DFT results

Ge, doped with 10^20.44 cm⁻³ Ga and 10^20.7 cm⁻³ Sn, grown at 900 °C by our DFT code (r²SCAN) → log10 of the holes per cm³ 20.44, acceptor level 0.00847 eV
WS2, doped with 10^15.6 cm⁻³ P, grown at 900 °C with anion share 0 by VASP (PBEsol) → log10 of the holes per cm³ 15.58, supersaturation -0.616 eV